Calculated properties

At the DFT (PBEsol) level, AgBaI<sub>2</sub>Br (space group C2) (remark: without LO-TO splitting) shows a highest zone-center phonon of 147 cm⁻¹. At the DFT (PBEsol) level, AlGaSc (space group Pmma) (remark: without LO-TO splitting) shows a highest zone-center phonon of 413 cm⁻¹. According to hybrid DFT (HSE06), V<sub>2</sub>NbC (space group Cmcm) (remark: without LO-TO splitting) has a highest zone-center phonon of 581 cm⁻¹. According to DFT (PBEsol), CdAs<sub>2</sub> (space group I4<sub>1</sub>22) (remark: without LO-TO splitting) has a highest zone-center phonon of 252 cm⁻¹. At the DFT (r2SCAN) level, Heusler SnCo<sub>2</sub>Mn (remark: without LO-TO splitting) shows a highest zone-center phonon of 249 cm⁻¹. At the hybrid DFT (HSE06) level, SnNi<sub>2</sub>Ta<sub>2</sub> (space group Cmmm) (on the lattice of Zr2Ni2Sn) (remark: without LO-TO splitting) shows a highest zone-center phonon of 239 cm⁻¹. At the DFT (r2SCAN) level, RuHf<sub>3</sub>CN<sub>3</sub> (space group Pm-3m) (remark: without LO-TO splitting) shows a highest zone-center phonon of 611 cm⁻¹. At the PET-MAD-S 1.6 (machine-learned potential) level, GeTi3C3Sn (space group Amm2) (remark: without LO-TO splitting) shows a highest zone-center phonon of 607 cm⁻¹.